- 4H-silicon carbide, Li-on-C substitution, 4H polytype, Li displaced from the quasi-cubic C site into a vacancy-interstitial-like configuration, q = +1: r²SCAN on-site force constant of Li (softest direction) 8.0 eV/Å², on-site force constant of Li (intermediate direction) 13.9 eV/Å², on-site force constant of Li (stiffest direction) 14.6 eV/Å²